Simulation summary

Cs₂PbZn₂S₄ [C2/m], -0.8% biaxial strain in the (001) plane / r2SCAN meta-GGA / longest distance from Pb to its first shell of neighbours: 3.060 Å / strain normal to the (001) plane: 0.510 %
PbRuO₃ [P2₁/m], at 2 GPa / HSE06+D3 / longest distance from Pb to its first shell of neighbours: 2.407 Å / change in volume: -2.377 %
ordered Cd₀.₅Zn₀.₅PbO₂ [Imm2] / r2SCAN meta-GGA / longest distance from Pb to its first shell of neighbours: 2.361 Å
BaPbNCl [Pmm2], at 4.5 GPa / r2SCAN meta-GGA / longest distance from Pb to its first shell of neighbours: 2.293 Å / change in volume: -9.702 %
Pb₅HgS₆ [C2/m], +0.8% biaxial strain in the (001) plane / HSE06 hybrid DFT / longest distance from Pb to its first shell of neighbours: 3.177 Å / strain normal to the (001) plane: -0.822 %
Pb₂GeMgTe₄ [Cmmm], at 2 GPa / r2SCAN meta-GGA / longest distance from Pb to its first shell of neighbours: 3.109 Å / change in volume: -4.031 %
In₂PbCl₂Br₂ [C2/m], -2.4% biaxial strain in the (001) plane / r²SCAN+rVV10 / longest distance from Pb to its first shell of neighbours: 3.011 Å / strain normal to the (001) plane: 3.831 %
ordered Pb₂ZnSe₁.₅Te₁.₅ [C2/m], at 6 GPa / r2SCAN meta-GGA / longest distance from Pb to its first shell of neighbours: 3.156 Å / change in volume: -13.69 %